DFT results

ordered W₀.₅Mo₀.₅S₀.₅Te₁.₅ (space group C2/m), 2D form, N = 2 layers | rVV10 | cleavage energy: 0.5 J/m2
W3MoTe8 (space group Pmm2), neutral W vacancy (site 2 of 3), 24-atom cell, from the pure elements | PET-OMAD-S (machine-learned potential) (remark: doubtful: it includes the strain energy of another functional's geometry) | formation enthalpy: 2.2 eV
Mg2Si (space group Fm-3m), Al substituting for Mg, 1 in 32 | r²SCAN (remark: doubtful) | substitution energy: 0.9 eV
Zr₃Si₃N₈ (space group R3), neutral vacancy on the Zr sublattice, 28-atom supercell, referenced to the pure elements | PBEsol | formation enthalpy: 11.1 eV
HfSn₃Te₆S₂, 2D form | LDA | calculated band gap E_g: 0.0 eV
HgS (space group P63mc), (10-10) surface, 7.2 Å film | PBE | conduction band minimum below the vacuum level: 4.6 eV
CuAu-type NaBi(110) surface, 7.2-Å-thick slab | PBEsol | avg. NN distance r_NN: 3.373 Å | slab thickness between the outermost nuclei: 5.496 Å | separation of the closest pair of atoms: 3.346 Å
KCl, (110) slab, thickness ~11 Å, Ag replacing the outermost K atoms | PBE | avg. NN distance r_NN: 2.860 Å | thickness between the outermost atoms: 8.513 Å | distance from a substituted site to the nearest host atom in the film: 2.618 Å